WIr3 [Pm-3m], Ta substituting for W, 1 in 8 | PET-MAD-S 1.6 (machine-learned potential) | substitution energy: -1.78 eV
BaMnNiP2 [I-4m2, #119], Cd_Mn, substitution level 1/5 | r2SCAN | substitution energy: 1.69 eV
6R-TaSe2, Zr_Ta (site 1 of 2), substitution level 1/8 | optB88-vdW (remark: doubtful: it includes the strain energy of another functional's geometry) | substitution energy: -1.58 eV
Pd2Au7CuSn6 [Pm, #6], Li_Au (site 6 of 7), substitution level 1/14 | HSE06 | substitution energy: -0.97 eV
Sc3CoPd2 [P4/mmm, #123], Ni_Co, substitution level 1/4 | MACE-MPA-0 (machine-learned potential) | substitution energy: -0.24 eV
SrPd12 [Immm, #71], Cu_Pd (site 2 of 3), substitution level 1/24 | PBEsol (remark: doubtful: it relaxed to a cell whose proportions differ from the given one's by over 8%) | substitution energy: -0.08 eV
SrMg2AuGa [I4mm, #107], Ag_Mg, substitution level 1/10 | PET-OMAD-S (machine-learned potential) | substitution energy: 0.18 eV
ZrMo2ReS8 [Pmm2, #25], Fe_Mo (site 2 of 2), substitution level 1/4 | r2SCAN+D3(BJ) | substitution energy: 1.89 eV
WCr4Ga [F-43m, #216], Cd_Ga, substitution level 1/4 | r2SCAN-L | substitution energy: 1.28 eV
cubic perovskite BaSnO3, B_Sn, substitution level 1/8 | PBEsol | substitution energy: 1.80 eV
hexagonal perovskite Ba5Ta4O15, In_Ta (3-fold site), substitution level 1/4 | mBEEF (remark: doubtful: it includes the strain energy of another functional's geometry) | substitution energy: 8.92 eV
L12 NbRu3 [Pm-3m], La substituting for Nb, 1 in 8 | r2SCAN+SOC (remark: doubtful) | substitution energy: 2.19 eV
ZrRhSn [P-62c, #190], Bi_Sn, substitution level 1/12 | r2SCAN-L (remark: doubtful: it includes the strain energy of another functional's geometry) | substitution energy: 0.89 eV
BaZrO3 [I4/mcm, #140], Br_O (6-fold site), substitution level 1/24 | SevenNet-l3i5 (machine-learned potential) | substitution energy: 4.48 eV
TiMoMn4 [F-43m, #216], Cu_Mn, substitution level 1/16 | HSE06 (remark: doubtful: it includes the strain energy of another functional's geometry) | substitution energy: -1.26 eV
Mo3Al8 [C2/m], W substituting for Mo (11-fold site), 1 in 9 | r2SCAN+SOC | substitution energy: 0.68 eV